Computed values

single Co adatom on S-covered Cu(111) (θ_S = 0.25 ML) by PBEsol (remark: not checked against measurements; the added element's arrangement is assumed) => hopping diffusion barrier in the easiest direction 0.688 eV